We ran r²SCAN, of the electrons alone, at long wavelengths on Sr2GaSbO6 (space group I4/m) and found that its refractive index is 1.999 and its birefringence is 0.008. We ran r²SCAN+U, with HSE06's ε∞ on RbCr3O8 (space group C2/m) and found that its static permittivity is 7.0. When the (210) orthorhombic CsLi2BS3 surface (space group #62) is calculated with r²SCAN+rVV10, the surface energy is 0.34 J/m2. We ran Meep, on r²SCAN with the gap of HSE06 on tetragonal Sc2MoO6 (space group #136) and found that its efficiency of a flat lens's zone at 633 nm is 54.8 %. We ran DFT (LDA) on SrCa2Zn4 (space group Immm) and found that its bulk modulus is 41 GPa. We ran r²SCAN+U on monoclinic CuTi2O2(PO4)2 (space group #14) (remark: with a line 94% as strong at 670 cm⁻¹) and found that its frequency of the strongest infrared line is 1047 cm⁻¹. We ran DFT (PBEsol) on the (201) tetragonal Ti3ZnO surface (space group #127) and found that its surface energy is 2.07 J/m2. When orthorhombic LiSr2AlGe2 (space group #72) is calculated with r²SCAN+rVV10, the shear modulus is 34 GPa and the Young's modulus is 82 GPa.